compound	case	theory	remark	thermochemical threshold Eth(0 K) [eV]
dissociative electron capture by gaseous MoO2H to give MoO2 + H⁻	-	CCSD(T)//ωB97X-D3(BJ)	not checked against measurements; some of this molecule's thresholds have a large triples correction	2.34
gas-phase dissociative ionization e⁻ + Ir(hfac)(C2H4) → Ir(C2H4) + hfac⁺ (rearranged) + 2 e⁻	hfac: hexafluoroacetylacetonato	B2GP-PLYP-D3(BJ)//ωB97X-D3(BJ)	not checked against measurements	14.09
electron-impact cracking of MoH(CO)5 gas to Mo(CO)5⁺ + H + 2e⁻	-	r2SCAN-D4//ωB97X-D3(BJ)	not checked against measurements	9.99
the gas-phase ion-pair formation e⁻ + c-C5F8 → C5F7⁺ (SMILES F[C]1C(F)=C(F)C(F)(F)C1(F)F) + F⁻ + e⁻	parent molecule: octafluorocyclopentene	PBE0-D3(BJ)//ωB97X-D3(BJ)	not checked against measurements	9.73